1. PbGeTe2 [R3m, No. 160], temperature: 300, doping: 19: r²SCAN transport effective mass at an electron density of 10¹⁹ cm⁻³ and 300 K 0.27 mₑ, electron Fermi-surface complexity factor (carrier density 10¹⁹ cm⁻³, T = 300 K) 7.1, maximum n-type power factor along the best axis at 300 K (τ = 10 fs) 51.1 μW/(cm K²), m*_cond (10¹⁹ holes/cm³, 300 K) 0.30 mₑ, complexity factor at 300 K under 10¹⁹ cm⁻³ hole doping 12.7, best-axis power factor S²σ at optimal hole doping at 300 K for a relaxation time of 10 fs 34.7 μW/(cm K²)